Simulation summary

Q: What does HSE06 on r²SCAN geometries give for an In atom (bonded to 5 O and 1 H; to 5 O without the defect; 2.08 Å from the defect) at interstitial H (charge -1; as H on metal; nearest metals Zn at 1.8 Å, Ga at 1.8 Å, In at 2.1 Å, In at 2.7 Å and Zn at 3.1 Å) in InGaZnO₄ (amorphous) (remark: such values missed their lab check, which had only other elements; a learned potential made the glass; usually not the lowest form at this charge)?
A: The quadrupole coupling C_Q of ¹¹⁵In is 282 MHz.